Within LDA, Mn2AsPO8 (space group Amm2) (remark: doubtful: it includes the strain energy of another functional's geometry) is found to have a mixing enthalpy with respect to Cmcm MnPO₄ and Cmcm MnAsO₄ of 7.196 meV atom⁻¹.